DFT results

At the GGA-PBEsol level, a neutral vacancy on the Ti sublattice (11-fold site) in Ti6CoS2 (P31m, trigonal) (27-atom cell, from the pure elements) shows a formation energy E_f of 2.10 eV.

According to HSE, a neutral vacancy on the Ge sublattice in SiGe (P4122, tetragonal) (64-atom cell, Si-rich) (remark: doubtful: it includes the strain energy of another functional's geometry) has a formation energy E_f of 3.77 eV.

At the HSE level, a neutral vacancy on the Ba sublattice in Ba4CaF10 (I4/m, tetragonal) (30-atom cell, from the pure elements) shows a formation energy E_f of 13.73 eV.

According to optPBE-vdW, a neutral Pd vacancy (12-fold site) in ZrPd5Ga (P4/mmm) (28-atom cell, from the pure elements) has a formation energy E_f of 2.03 eV.

According to HSE, a neutral vacancy on the Zr sublattice (next to 1 S, 4 Se and 1 Te) in a sheet of Zr3S2Se3Te (27-atom cell, from the pure elements) has a formation energy E_f of 5.66 eV.

At the GGA-PBEsol level, a neutral interstitial F atom in Li3TaSSe3 (R3m, rhombohedral) (32-atom cell, from the pure elements) shows a formation energy E_f of -2.02 eV.

According to HSE, a neutral vacancy on the Cu sublattice (site 1 of 2) in YCuAl2 (C2/m, monoclinic) (36-atom cell, from the pure elements) (remark: doubtful: it includes the strain energy of another functional's geometry) has a formation energy E_f of 1.83 eV.

At the r²SCAN+D3(BJ) level, a neutral vacancy on the Ag sublattice (site 1 of 4) in Ag3AsO4 (P-1, triclinic) (32-atom cell, from the pure elements) shows a formation energy E_f of 0.92 eV.

At the HSE level, a neutral O vacancy in CaGd2O4 (Fd-3m) (28-atom cell, from the pure elements) (remark: doubtful: it includes the strain energy of another functional's geometry) shows a formation energy E_f of 6.63 eV.

At the HSE level, a neutral Zn antisite on the Ti site in Ti2ZnAl3 (P63/mmc, hexagonal) (36-atom cell, from the pure elements) (remark: doubtful: it includes the strain energy of another functional's geometry) shows a formation energy E_f of 1.53 eV.

At the GGA-PBEsol level, a neutral Bi antisite on the P site in Ba4PBiO (I4mm, tetragonal) (35-atom cell, from the pure elements) shows a formation energy E_f of 0.02 eV.

At the r²SCAN level, the neutral Cu self-interstitial in Pd3CuO6 (Cmmm, orthorhombic) (30-atom cell, from the pure elements) (remark: doubtful) shows a formation energy E_f of 0.56 eV.

At the GGA-PBEsol level, a neutral Sc antisite on the Hf site in ScHf2Co4Si4 (C2/m, monoclinic) (33-atom cell, from the pure elements) (remark: doubtful: it relaxed to a cell whose proportions differ from the given one's by over 8%) shows a formation energy E_f of 0.24 eV.

At the GGA-PBEsol level, a neutral Y antisite on the Ag site in Y2Pd5Ag (I4/mmm, tetragonal) (32-atom cell, from the pure elements) shows a formation energy E_f of 1.21 eV.

According to MEAM (force field), a neutral Ir vacancy (site 2 of 2) in Ir (C2/m, monoclinic) (27-atom cell, from the pure elements) has a formation energy E_f of 3.44 eV.

According to GGA-PBEsol, a neutral vacancy on the B sublattice in Al3BP2As2 (Pmm2, orthorhombic) (72-atom cell, from the pure elements) has a formation energy E_f of 1.13 eV.

At the r²SCAN level, a neutral vacancy on the O sublattice (6-fold site) in Sr6NbO8 (Fm-3m, cubic) (30-atom cell, from the pure elements) shows a formation energy E_f of 7.11 eV.

According to r²SCAN+rVV10, a neutral vacancy on the C sublattice in ZrNbAlC (P-6m2, hexagonal) (32-atom cell, from the pure elements) has a formation energy E_f of 3.41 eV.

According to r²SCAN, a neutral Y-on-Lu antisite in YLuO3 (R3c) (30-atom cell, from the pure elements) has a formation energy E_f of 0.02 eV.

At the r²SCAN level, a neutral Al antisite on the Ni site (site 3 of 5) in Ni14GaAl (P4/mmm, tetragonal) (32-atom cell, from the pure elements) shows a formation energy E_f of -0.57 eV.

According to vdW-DF-C09, a neutral vacancy on the Au sublattice (site 1 of 2) in Ca8PdAu5 (I-4, tetragonal) (28-atom cell, from the pure elements) has a formation energy E_f of 1.66 eV.

At the PET-OMat-S (machine-learned potential) level, a neutral vacancy on the Si sublattice in Hf2TiSi2 (P4/mbm, tetragonal) (30-atom cell, from the pure elements) shows a formation energy E_f of 3.45 eV.

According to r²SCAN, a neutral vacancy on the N sublattice (4-fold site) in ZrGeSiN4 (I212121, orthorhombic) (28-atom cell, from the pure elements) has a formation energy E_f of 2.98 eV.

According to HSE, a neutral interstitial N atom in La5Ru2Zn (Fmmm, orthorhombic) (32-atom cell, from the pure elements) (remark: doubtful: it includes the strain energy of another functional's geometry) has a formation energy E_f of -1.39 eV.